Compound, Space group, System, Functional, Remark, Partial charge on lead from Bader analysis [e], Minimum Pb-Mo distance [Å], Height h_Pb above the highest host surface atom [Å]
molybdenum, Im-3m, "decohesion at a (100) layer of lead atoms substituting for molybdenum, Γ_Pb = 2.52 nm⁻² (1 per 4 primitive 2D cells), cell charge q = 0, cut between atomic planes spaced by 1.58 Å, post-cleavage state with Pb on the geometry-optimized surface", r2SCAN, r2SCAN probably overstates the clean faces' magnetism, -0.22, 3.056, 0.70